First-principles data

Q: What does PBEsol give for a gold substitutional on ruthenium (site 4 of 6) in Co3MoRu6 (space group P3m1) (x_Au = 16.7%)?
A: The lattice constant a is 2.681 Å, the lattice constant c is 21.08 Å, the mean distance from the doped site to its 12 nearest neighbours is 2.773 Å and the change in volume per atom is 3.017 %.

Q: What does r2SCAN give for Ru6Ti5Zn (space group Immm)?
A: The lattice constant a is 4.315 Å, the lattice constant b is 6.128 Å and the lattice constant c is 12.89 Å.

Task: estimate the r2SCAN result for a germanium substitutional on tin in cubic inverse perovskite Ba3NSn (1 in every 8 substituted).
Answer: lattice constant a 5.524 Å, mean distance from the doped site to its 12 nearest neighbours 3.874 Å and change in volume per atom -0.541 %

Q: What does r2SCAN give for a gallium substitutional on silicon in Ge2Pd3Pt3Si (space group P-6) (x_Ga = 16.7%)?
A: The lattice constant a is 6.533 Å, the lattice constant c is 3.682 Å, the mean distance from the doped site to its 9 nearest neighbours is 2.629 Å and the change in volume per atom is 0.211 %.

Q: What does r2SCAN give for Ag5Al3 (space group P-4m2)?
A: The lattice constant a is 3.974 Å and the lattice constant c is 8.288 Å.

Q: What does r2SCAN give for a barium substitutional on lanthanum in Fe5La3O12 (space group Ia-3d) (1 in every 12 substituted)?
A: The lattice constant a is 12.81 Å, the mean distance from the doped site to its 8 nearest neighbours is 2.672 Å and the change in volume per atom is 0.413 %.

Q: What does r2SCAN give for a silicon substitutional on arsenic in cobaltite (AsCoS) (1 in every 8 substituted)?
A: The lattice constant a is 5.548 Å, the lattice constant b is 5.561 Å, the lattice constant c is 5.543 Å, the mean distance from the doped site to its 4 nearest neighbours is 2.317 Å and the change in volume per atom is -0.548 %.

Q: What does r2SCAN give for C7Hf3Ta4 (space group C2/m)?
A: The lattice constant a is 5.559 Å, the lattice constant b is 3.210 Å and the lattice constant c is 18.39 Å.

Task: estimate the PBEsol result for Al substituting for Ga (4-fold site) in Sr2Ni4Ga3Sn (space group C222) (1 in 9).
Answer: lattice constant a 6.033 Å, lattice constant b 6.069 Å, lattice constant c 9.806 Å, mean distance from the doped site to its 4 nearest neighbours 2.530 Å and change in volume per atom 0.084 %

Task: estimate the HSE06 result for CdHg2STe2 (space group Cmc2_1).
Answer: lattice constant a 13.43 Å, lattice constant b 7.742 Å, lattice constant c 7.339 Å, density 6.970 g/cm³, mean distance to the nearest neighbour 2.659 Å and shortest distance between two atoms 2.563 Å

Q: What does r2SCAN give for HfMoZnZr (space group P4mm)?
A: The lattice constant a is 3.390 Å and the lattice constant c is 6.407 Å.

Task: estimate the r2SCAN result for a zinc substitutional on bismuth in BiCs2LaSe4 (space group P2/m) (1 in every 4 substituted).
Answer: lattice constant a 7.599 Å, lattice constant b 4.473 Å, lattice constant c 8.800 Å, mean distance from the doped site to its 6 nearest neighbours 3.227 Å and change in volume per atom 0.838 %

Q: What does r2SCAN give for Sn substituting for Ga (12-fold site) in AgGa6 (space group P4/mmm) (1 in 24)?
A: The lattice constant a is 4.037 Å, the mean distance from the doped site to its 12 nearest neighbours is 3.004 Å and the change in volume per atom is 2.425 %.

Q: What does r2SCAN give for H2HfTe (space group R3m)?
A: The lattice constant a is 3.582 Å and the lattice constant c is 14.93 Å.

Q: What does r2SCAN give for a gold substitutional on phosphorus in chalcopyrite-type CuN2P (1 in every 8 substituted)?
A: The lattice constant a is 4.483 Å, the lattice constant c is 7.953 Å, the mean distance from the doped site to its 4 nearest neighbours is 2.115 Å and the change in volume per atom is 4.395 %.

Task: estimate the r2SCAN result for ordered In0.5Ga1.5NAs (space group R3m).
Answer: lattice constant a 3.643 Å and lattice constant c 37.27 Å